First-principles data

formula; space group; case; method; result
ordered Hf0.5Zr0.5O2; I41md, #109; titanium substituting for hafnium, 1 in 4; r²SCAN+D3(BJ)-ATM; "computed widest gap near the Fermi level 3.996 eV; computed gap between filled and empty levels 3.996 eV"
AgF2H; R-3m, #166; -; r2SCAN; "lattice constant a 3.677 Å; lattice constant c 14.24 Å"
Si2Te2I; P-1, #2; nanosheet, 1 layer; rVV10; ionization energy 5.0 eV
Nb6Mo6Pb2SiGe; R3; -; PBEsol; computed band gap 0.0 eV